Simulation summary

At the rev-vdW-DF2//r²SCAN+rVV10 level, the reaction O-H* + Mo(C6H6)2 → O-Mo(C6H6)(C6H6·H)* at a full inhibitor layer of bis(dimethylamino)dimethylsilane (bound by SiMe2(NMe2)2 + H* → SiC4H12N* + C2H7N; 2.1 per nm²) on amorphous SiO<sub>2</sub> surface with an OH density of 4.1 nm⁻² (1.45 nm² cell) (remark: not checked against measurements; one patch of a glass that a learned potential made; the slab has a lower form) shows an activation barrier (from the adsorbed state) of 2.53 eV.